Calculated properties

Compound & System & Functional & Remark & Result \\
\hline
theta-aluminium oxide & nitrogen substitutional on oxygen complexed with a fluorine substitutional on oxygen (NO–FO), charge -1, spin 1/2, on the O site with 3 Al at a mean 1.83 Å and the O site with 4 Al at a mean 1.93 Å, about C1 symmetry, nucleus: N with 4 Al at 1.81 to 1.91 Å, part of the defect, 4.23 Å from the atom with the most spin & PBEsol on HSE06 geometries & this charge is never the stable one & ¹⁴N Fermi contact hyperfine constant 4.23 MHz; nitrogen-14 anisotropic hyperfine parameter (A∥ − a)/2 0.11 MHz; ¹⁴N NQCC -0.57 MHz; spin density integrated over the atom's Voronoi cell 0.003 electrons \\
wurtzite zinc(II) oxide & sulfur substitutional on oxygen complexed with a sulfur substitutional on oxygen (SO–SO), charge +1, spin 1/2, about Cs symmetry, nucleus: Zn with 3 O at 1.94 to 1.95 Å and 1 S at 2.29 Å, 2.29 Å from the atom with the most spin, mean of 2 alike & HSE06 & this charge is never the stable one; the isotropic part lacks core polarization & ⁶⁷Zn HFC tensor eigenvalue of least magnitude -5.24 MHz; intermediate-magnitude principal value of the ⁶⁷Zn hyperfine tensor -5.51 MHz; largest-magnitude principal value of the ⁶⁷Zn hyperfine tensor -6.92 MHz \\
α-cristobalite SiO2(101) slab bearing 4.9 single silanols (≡Si-OH) per square nanometer of surface & band of the O-H stretch of weakly hydrogen-bonded OH bonded to Si (the lower in wavenumber of 2 such; 2 modes per cell) at the reacting site before the step O-SiMe3* + Sn(NMe2)4 → O-Sn(NMe2)3* + SiMe3(NMe2) (earlier: SiMe3(NMe2) binds at O-H and loses NMe2 as HNMe2), computational cell 1.6 nm² in area & r2SCAN+rVV10 & such values missed their lab check in r2SCAN+rVV10 & ω_harm (intensity-weighted mean) 3696 cm⁻¹; harmonic frequency of the deuterated isotopologue (D replacing H) 2691 cm⁻¹ \\
Hf0.5Zr0.5O2, polar orthorhombic phase (Pca21) & epitaxial constraint: polar phase (101), biaxial strain +2%, orientation of lowest energy for this phase, 1 SQS, Hf16Zr16O64 & r2SCAN+rVV10 & - & volume per cation 34.26 Å^3; σin-plane, mean (+ tensile, − compressive) 6.9 GPa \\
monoclinic zirconium oxide & magnesium substitutional on zirconium complexed with a carbon substitutional on oxygen (MgZr–CO), O site (3 × Zr, 2.05–2.16 Å), q = -2 & r²SCAN & such values missed their lab check, which had only other elements & initial-state Zr 3d core-level shift ΔEB with respect to the perfect crystal for the atom at 2.2 Å from the defect centre -0.71 eV; initial-state Zr 3d core-level shift ΔEB with respect to the perfect crystal for the atom at 2.3 Å from the defect centre -0.97 eV; initial-state Zr 3d core-level shift ΔEB with respect to the perfect crystal for the atom at 3.7 Å from the defect centre -0.62 eV \\
β-Si3N4(0001) with 6.0 NH2 and 6.0 NH per nm² & etch step (*N)SiF3 + HF(g) + H2O(g) → *NH + H2O(g) + SiF4(g) (HF breaking the last Si-N back bond, with H2O as the proton's relay; once the site has reacted with 2 HF; the site also has a dative bond), 1.50 nm² cell & ωB97M-V//r2SCAN+rVV10 & not checked against measurements; the reference surface relaxed to a lower form & ΔE (separated reactants → separated products) -0.51 eV; final-state energy before desorption, relative to the separated reactants -1.91 eV; energy required to desorb both product molecules into the gas phase 1.40 eV \\
metathesis reaction WBr5 + Al(CH3)2Cl → WBr4Cl + Al(CH3)2Br in the gas phase & - & collision-limit rate theory on PW6B95-D3(BJ)//ωB97X-D3(BJ) & not checked against measurements; no saddle was found, and the real rate may be far lower; strong spin-orbit coupling is left out & upper-bound log₁₀[k∞(100 °C)/(cm³ molec⁻¹ s⁻¹)] -10.2; upper-bound log₁₀[k∞(200 °C)/(cm³ molec⁻¹ s⁻¹)] -10.0; upper-bound log₁₀[k∞(300 °C)/(cm³ molec⁻¹ s⁻¹)] -10.0; upper-bound log₁₀[k∞(400 °C)/(cm³ molec⁻¹ s⁻¹)] -9.9 \\
reaction Mo(N(CH3)2)* + H* → Mo* + HN(CH3)2* on Mo/Si-terminated tetragonal MoSi2(110) & - & optB88-vdW//rev-vdW-DF2 & the same calculation in rev-vdW-DF2 missed its lab check; the saddle is only one stage's, and another may be higher; DFT didn't follow the whole path & activation barrier with respect to the separately adsorbed reactants 0.90 eV \\
amorphous In-Ga-Zn oxide (In:Ga:Zn = 3:1:2) & nearest metal to an H on metal at an O vacancy holding one H (charge +1) & LAK on r2SCAN geometries & such values missed their lab check; a learned potential made the glass; some sites include a lasting rearrangement of the glass & magnitude of the ⁶⁷Zn quadrupole coupling constant C_Q, averaged over 9 sites where the metal is Zn 18.8 MHz; ⁶⁷Zn C_Q magnitude (min of 9 Zn sites) 7.5 MHz; unsigned ⁶⁷Zn QCC (C_Q), max. over 9 Zn sites 34.9 MHz; 1σ variation over 9 Zn sites in the unsigned ⁶⁷Zn NMR quadrupolar coupling C_Q 7.9 MHz \\
hydrogen-terminated silicon (100)-(2×1) with one hydrogen atom at each end of every dimer & band of the antisymmetric C-H stretch of CH2 bonded to two C (one mode per cell) at the reacting site after the step Si-H* + Ru(EtCp)(dmpd) → Si-Ru(EtCp)* + Hdmpd (dmpd = 2,4-dimethylpentadienyl), computational cell 1.2 nm² in area & PBEsol & not checked against measurements; the product may have lower forms & IR intensity per cell with the field normal to the surface 0.4 km/mol \\
reaction MoH2Cp2* → MoH2(cyclo[CCHCHCHCH])(Cp)* + H* on Mo(110) precovered with 10.3 CO per nm² & slab area 1.75 × 10⁻¹⁴ cm² per cell & optB88-vdW//rev-vdW-DF2 & the same calculation in rev-vdW-DF2 missed its lab check on clean surfaces' barriers; the barrier may be far too high, as the path may not begin at the reactant's lowest pose & TS energy shift, covered minus clean surface, gas-referenced 2.68 eV \\
pre-reactive complex for the protonolysis reaction Ga(NH2)F2 + NH3 → Ga(NH2)2F + HF in the gas phase & singlet state & PW6B95-D3(BJ)//ωB97X-D3(BJ) & not checked against measurements & relative enthalpy at 298 K (vs. separated reactants) -114.2 kJ/mol \\